[DFT-r2SCAN] Co₅Mg₂SiB₂(211) surface [P4/mbm], no spin: surface energy per unit area = 2.6 J m⁻²
[r2SCAN+rVV10] NaGeP [P63mc], (10-13) surface (remark: may be polar): surface energy per unit area = 0.8 J m⁻²
[DFT-r2SCAN] Ir₂La₂O₇(110) surface [Cmc2₁] (remark: perhaps lowered by a distortion): surface energy per unit area = 1.1 J m⁻²
[DFT-r2SCAN] Fe₂Mn₂WTiSi₂(112) surface [I4̄2d], no spin: surface energy per unit area = 3.4 J m⁻²
[DFT-r2SCAN] Hg2CdZnS4 [P2221], (010) surface: surface energy per unit area = 0.2 J m⁻²
[r2SCAN+rVV10] trigonal CsNO₃(112̄0) surface: surface energy per unit area = 0.3 J m⁻²
[DFT-r2SCAN] ZnO(100) surface [Immm]: surface energy per unit area = 0.6 J m⁻²
[DFT-r2SCAN] AlRu₄Ti₂Si(111) surface [P4/mmm]: surface energy per unit area = 2.8 J m⁻²
[r2SCAN+rVV10] SnHg₂Ag₂NbZr₁₄(310) surface [P4₂/m]: surface energy per unit area = 2.1 J m⁻²
[DFT-r2SCAN] C₈O₁₅Te(101̄4) surface [R3]: surface energy per unit area = 0.0 J m⁻²
[DFT-r2SCAN] Sc₂YGe₆SbTe₁₂(010) surface [C2/m]: surface energy per unit area = 0.3 J m⁻²
[r2SCAN+rVV10] K2Sr14Ge3Te9 [R3], (10-14) surface (remark: may be polar): surface energy per unit area = 0.7 J m⁻²
[DFT-r2SCAN] GaCu₆Ge(001) surface [P4/mmm]: surface energy per unit area = 1.4 J m⁻²
[DFT-r2SCAN] InHgK₃S₄(203) surface [P2₁2₁2₁] (remark: perhaps lowered by a distortion): surface energy per unit area = 0.3 J m⁻²
[DFT-r2SCAN] Sr2FeWO6 [P21/c], (010) surface: surface energy per unit area = 1.0 J m⁻²
[r2SCAN+rVV10] Cs2Ge2SiO7 [C2], (001) surface, another cut: surface energy per unit area = 0.3 J m⁻²